Compound, Space group, Method, Remark, Heat of formation [eV per atom], expt.
WTe₃O₁₂, R3̄, DFT (PBEsol), doubtful: two programs disagree under PBEsol, -1.3, -
MgMoO₄, C2/c, r²SCAN+D3(BJ), -, -2.5, "MgMoO4 (C2/m): formation enthalpy = -1401.2 kJ/mol, or -2.4205 eV/atom (298 K)"
Co2PdNi4, R-3m, MACE-MPA-0 (machine-learned potential), -, 0.1, -
Hf₂CrRh, P4/mmm, HSE06 hybrid DFT, doubtful: it includes the strain energy of another functional's geometry, -0.4, -
Cs2CuMnCl6, I4/mmm, r2SCAN meta-GGA, -, -1.7, -
Bf-TiB, -, DFT (PBEsol), -, -0.9, TiB (Pnma): formation enthalpy = -160 kJ/mol (298 K)
Sr₄Sn₂Bi₅, P2/m, r2SCAN meta-GGA, -, -0.7, -
B₂Al₈P₂SbAs₇, Pm, r2SCAN meta-GGA, -, -0.3, -
Sn₅GeSe₁₂, C2, r2SCAN meta-GGA, doubtful: it includes the strain energy of another functional's geometry, -0.4, -
Li₄Sc₃InTe₈, C2/m, DFT (PBEsol), -, -1.0, -
Ti₁₅In₆BiAs₂, Fmmm, r2SCAN meta-GGA, -, -0.3, -
BaAgF₆, R3̄m, DFT (PBEsol), -, -2.1, -
Cd₄Sn₃GeAs₈, I4̄m2, WC, doubtful: it includes the strain energy of another functional's geometry, 0.0, -
Sr₂CaRuO₆, Fm3̄m, r2SCAN meta-GGA, not the ground state, -2.4, -
In₂Ga₆As₂Bi₃Sb₃, C2, DFT (PBEsol), -, -0.1, -
TaFeP, Pnma, DFT (PBEsol), -, -1.0, -
CsRbTe₃, Cmc2₁, r2SCAN meta-GGA, -, -0.9, -
BaCdOS, P6₃mc, HSE06 hybrid DFT, -, -1.8, -
Nb₃VS₈, Imm2, SevenNet-0 (machine-learned potential), doubtful: it includes the strain energy of another functional's geometry, -1.0, -
L10 VRh, -, r²SCAN+rVV10, doubtful: it includes the strain energy of another functional's geometry, -0.4, -
TiIn3, I4/mmm, DFT-LDA, doubtful: it includes the strain energy of another functional's geometry, -0.1, -
Rb₂NbVO₂I₈, P1̄, rev-vdW-DF2, -, -1.4, -
ReO₃, P6/mmm, DFT-LDA, doubtful: it includes the strain energy of another functional's geometry, -1.7, "ReO3 (cubic, Pm-3m): formation enthalpy = -610.9 kJ/mol (298 K)"
K3Ag5F8, Amm2, DFT (PBEsol), -, -1.5, -